Q: What does HISS+SOC give for Mg5S4Te (R3m)?
A: The calculated band gap is 2.18 eV.

Task: estimate the PET-MAD-S 1.6 (machine-learned potential) result for RuIn3 (P42/mnm, tetragonal) (+1.2% shear strain between [001] and [110]) (remark: without LO-TO splitting).
Answer: highest zone-center phonon 244 cm-1